With r2SCAN on r2SCAN+rVV10 geometries, we obtain for an S atom (in F4S, which has no bond to the surface; bonded to 4 F) of reacted SF6 (split into F4S (with no bond to the surface) and 2 × F (on Si)) on (2×1)-reconstructed Si(100) surface with each dimer atom capped by one H (coverage 0.85 × 10¹⁴ cm⁻²) (remark: other products may be lower) a Bader charge of S (ground state) of 2.63 e.

Calculations on Cu$_2$O(100) slab with 5.6 bridge-bonded OH per nm² (native Cu oxide model) (simulation cell cross-section 1.43 nm²) with r2SCAN+rVV10 yield a highest occupied level of the slab (relative to vacuum) of -4.15 eV and a lowest unoccupied level of the slab (relative to vacuum) of -3.00 eV.

Calculations on an N atom (in C6H16NSi; bonded to 2 C and Si; accepting an H bond from O) of the adsorbed product of the step O-H* + SiMe3(NEt2) → O-SiMe2(NEt2)* + CH4 on a-SiO$_2$ functionalized with OH at 4.1 groups/nm² (coverage 0.69 × 10¹⁴ cm⁻²) with HSE06 ΔSCF on r2SCAN+rVV10 geometries (remark: its lab check passed, but had no case like this; one small patch, and a learned potential made the glass; the surface is metastable, as it has a lower form; the product may have lower forms) yield a core-level N 1s binding energy (from the vacuum level of the adsorbate-free surface, calibrated to one measured line) of 404.15 eV.

Calculations on wurtzite AlN with Ca on 16.7% of the cation sites and Ti on 16.7% of the cation sites ((0001) film at -1% biaxial strain, one quasi-random Al32Ca8Ti8N48 cell) with r2SCAN+rVV10 yield an effective coordination number of Al of 3.9, a mean bond length of Al of 1.895 Å, an effective coordination number of Ca of 4.0, a mean bond length of Ca of 2.262 Å, an effective coordination number of Ti of 3.9 and a mean bond length of Ti of 1.918 Å.

With HSE06 on r2SCAN+rVV10 geometries, we obtain for m-HfO$_2$ (P21/c) (on a (111) polar-phase template at +3% epitaxial strain, each phase in its own minimum-energy orientation) (remark: not checked against measurements) a highest filled level relative to the polar Pca21 film's (aligned at the anions) of -0.15 eV and a lowest empty level relative to the polar Pca21 film's (aligned at the anions) of -0.34 eV.

Calculations on gaseous iPrNH2 (name: isopropylamine) with PBE0-D3(BJ)//ωB97X-D3(BJ) yield a vertical ionization energy of 9.22 eV and an adiabatic ionization energy of 8.46 eV.

Calculations on a zirconium dopant on an aluminum site in corundum (alumina) (direction-averaged, q = +1, n$_{def}$ = 1e20 cm⁻³, carrier-phonon scattering not included) with r2SCAN + T-matrix and Boltzmann transport (remark: this method missed its lab check on dopants that give free carriers; the defect's scattering is probably a little low) yield a lattice thermal conductivity at 300 K (free paths limited by boundaries to 20 nm) of 11.0 W/(m K), a lattice thermal conductivity at 300 K (free paths limited by boundaries to 100 nm) of 16.8 W/(m K) and a lattice thermal conductivity at 300 K (free paths limited by boundaries to 1000 nm) of 23.8 W/(m K).

Calculations on an O atom (bonded to 2 Si at 1.67 to 1.70 Å with an angle of 151°; 1.4 Å from the defect's centre; 0.1 Å into the Si from the interface) at a Si vacancy (charge 0; 0.6 Å into the Si from the interface) in a stack of Si$_4$O$_5$N$_2$/Si(001) interface with HSE06 (remark: one small model of the interface; atoms move off their sites) yield an intrinsic-atomic-orbital (IAO) charge of O (ground state) of -0.88 e.